{"compound": "Ba3Fe2SnO9", "space_group": "P-3m1, No. 164", "method": "DFT (r2SCAN)", "net magnetization [μ_B/atom]": 0.5}
{"compound": "ErCu2Si2", "space_group": "I4/mmm", "method": "DFT (PBEsol)", "net magnetization [μ_B/atom]": 0.5}